Calculated properties

Task: estimate the HISS result for Al2Pt2VTa (#115).
Answer: energy of mixing from TaPtAl and VPtAl in the F-43m structure 21.30 meV/atom